{"formula": "VNb10CrAsTe15", "sg": "Pm", "xc": "r²SCAN", "volume [Å³ per atom]": 26}
{"formula": "Ta3MnS6", "sg": "P63/mcm", "xc": "r2SCAN+rVV10", "density [g/cm³]": 7.29, "energy above competing phases [meV/atom]": -8, "cohesive energy [eV/atom]": 5.99, "states at Fermi level [per eV per atom]": 0.27}
{"formula": "CdCuLiGeS4", "sg": "I-4", "xc": "HSEsol", "calculated band gap [eV]": 2.6}
{"formula": "Cu2IrLa4Si3HCl", "sg": "R3m", "xc": "r²SCAN", "magnetic moment [μB per atom]": 0.0}
{"formula": "InYS2", "sg": "C2", "xc": "r2SCAN+rVV10", "bulk modulus [GPa]": 40}
{"formula": "BiSr2LiSe", "sg": "P21/m", "case": "neutral missing selenium atom, Se-rich", "xc": "r²SCAN", "formation energy [eV]": 5.0}
{"formula": "GaIrYb", "sg": "Pnma", "xc": "r²SCAN", "volume [Å³ per atom]": 19}
{"formula": "LiNi5Sn3", "sg": "P63/mcm", "xc": "r²SCAN", "density [g/cm³]": 8.64, "energy above competing phases [meV/atom]": 86, "cohesive energy [eV/atom]": 3.99, "states at Fermi level [per eV per atom]": 0.50}
{"formula": "Nb6Ba7O21", "sg": "R-3m", "xc": "r2SCAN+rVV10", "magnetic moment [μB per atom]": 0.0}
{"formula": "ZnMgTeSe", "sg": "R3m", "xc": "HSE", "calculated least direct gap [eV]": 2.10, "calculated band gap with spin-orbit coupling [eV]": 1.79, "density [g/cm³]": 4.43, "energy above competing phases [meV/atom]": 12}
{"formula": "LiBiAl6V8O32", "sg": "R3", "xc": "HSE", "calculated band gap with spin-orbit coupling [eV]": 3.01}
{"formula": "Cs6PtGa4S10", "sg": "C2/m", "case": "(100) surface", "xc": "r²SCAN", "surface energy [J/m²]": 0.2}